We ran transition-state theory on r²SCAN+rVV10 on the reaction O-[C5H13O2Si]* + Mo(NtBu)2(NMe2)2 → O-Mo(NtBu)2(NMe2)* + [C5H13O2Si]NMe2 (Mo(NtBu)2(NMe2)2 = bis(tert-butylimido)bis(dimethylamido)molybdenum) at a full inhibitor layer of trimethoxy(propyl)silane (bound by Si(nPr)(OMe)3 + H* → SiC5H13O2* + CH4O; 2.8 per nm²) on amorphous SiO₂ surface with an OH density of 4.1 nm⁻² (1.45 nm² supercell, gas pressure 10 Pa) (remark: not checked against measurements; from a constrained structure, not a true saddle; one patch of a glass that a learned potential made; the slab has a lower form; with estimated vibrations) and found that its Arrhenius parameter Ea for the rate constant from the adsorbed state at 250 °C is 4.75 eV, its log10(ν / s⁻¹) of the reaction out of the adsorbed state at 250 °C is 7.8, its log10 of the forward rate constant from the adsorbed state (s⁻¹) at 250 °C is -37.9 and its base-10 logarithm of the reactive sticking coefficient, 250 °C is -50.8.